Simulation summary

Calculations on a single Ru adatom on Cu(110) under 1.5% of biaxial compression with transition-state theory on PBEsol with r2SCAN+rVV10's prefactor (remark: not checked against measurements; the prefactor is assumed, and may be tenfold off) yield a rate per path of hopping in the easiest direction (25 °C) of 1.1e+08 s⁻¹, a rate per path of hopping in the easiest direction (100 °C) of 9.3e+08 s⁻¹, a rate per path of hopping in the easiest direction (250 °C) of 1.1e+10 s⁻¹ and a rate per path of hopping in the easiest direction (400 °C) of 4.3e+10 s⁻¹. Calculations on Mo on Ru(0001)-supported pseudomorphic bilayer Pt (one adatom) with transition-state theory on r2SCAN+rVV10 (remark: not checked against measurements; the adatom is metastable, as it's lower once it enters or rearranges the surface; functionals disagree on its spin; the added element's arrangement is assumed) yield a rate per path of hopping in the easiest direction (25 °C) of 5e+09 s⁻¹, a rate per path of hopping in the easiest direction (100 °C) of 1.7e+10 s⁻¹ and a rate per path of hopping in the easiest direction (250 °C) of 7.2e+10 s⁻¹.